Simulation summary

Within r2SCAN, a (101)-oriented monoclinic Ti3CO surface (C2/c) is found to have a work function of 3.4 eV.
Within r2SCAN, a (210)-oriented cubic LiWRu2 surface (Fm-3m) is found to have a work function of 4.0 eV.
C18S2F10 (P-1) was studied in r²SCAN+D4, where its modulus of elasticity in shear equals 6 GPa and its E-modulus equals 15 GPa.
cubic Cs2KAsF6 (Fm-3m) was studied in AFQMC on cohesion (against r²SCAN), where its AFQMC correction to the cohesive energy equals 0.01 eV/atom.
Within derived from AFQMC on cohesion (with the RPA's size correction), AgCd2AlTe4 (I-42m) is found to have an electron correlation contribution to the cohesive energy of 1.24 eV/atom.
Within HSE06, Ca2V3O8 (C2/m) is found to have a calculated minimum direct band gap of 2.72 eV, a theoretical density of 3.85 g/cm3 and an energy relative to the most stable decomposition products of 31 meV atom⁻¹.
Within r²SCAN+rVV10, trigonal Ba2H3I (P-3m1) is found to have a magnetic moment of 0.0 μB per atom.
trigonal Au3PSe4 (P-3m1) was studied in r2SCAN, where its high-frequency dielectric constant ε∞ (r2SCAN) equals 4.86.